First-principles data

[vdW-DF-cx] AgCd2GaSe4 (silver cadmium gallium selenide) (space group #121): hole mass (harmonic mean over directions) = 0.129 m_e
[PBEsol] AgZnVS2O2 (space group #5): hole mass (harmonic mean over directions) = 0.773 m_e, highest zone-centre vibration of the computed cell = 822.4 cm⁻¹, energy of mixing from AgZnVO4 and AgZnVS4 in the I-4 structure = -6.147 meV/atom
[r2SCAN] Sr2CaF6 (strontium calcium fluoride) (space group #71) (remark: doubtful): hole mass (harmonic mean over directions) = 2.521 m_e
[PBEsol] Sr2GeSiN4 (space group #82): hole mass (harmonic mean over directions) = 1.295 m_e, shear modulus (Hill average) = 66.07 GPa, Young's modulus (Hill average) = 168.9 GPa, elastic constant C11 = 288.5 GPa, elastic constant C12 = 74.77 GPa